Simulation summary

beta-Ga2O3 [C2/m], Mo on Ga's site, on the Ga site with 6 O neighbours at a mean 2.00 Å, net spin 0 μB at charge +3 and 1 μB at charge +2, in a metastable form at charge +3 by r2SCAN (remark: such values missed their lab check) → relaxation energy (charge +3, from the geometry of charge +2) 0.91 eV, Huang Rhys factor (charge +3, from the geometry of charge +2) 22, effective phonon energy (charge +3, along the +3/+2 configuration coordinate) 34 meV, relaxation energy (charge +2, from the geometry of charge +3) 0.98 eV, Huang Rhys factor (charge +2, from the geometry of charge +3) 23, effective phonon energy (charge +2, along the +3/+2 configuration coordinate) 36 meV
hafnium oxide [Pca21], substitutional indium on the hafnium site (In_Hf), total magnetization (μB): 2 for q = +1, 1 for q = 0 by HISS (remark: the same atoms are lower as another defect; such values missed their lab check) → relaxation energy (charge +1, from the geometry of charge 0) 1.34 eV, Huang Rhys factor (charge +1, from the geometry of charge 0) 42, effective phonon energy (charge +1, along the +1/0 configuration coordinate) 27 meV, relaxation energy (charge 0, from the geometry of charge +1) 1.46 eV, Huang Rhys factor (charge 0, from the geometry of charge +1) 43, effective phonon energy (charge 0, along the +1/0 configuration coordinate) 29 meV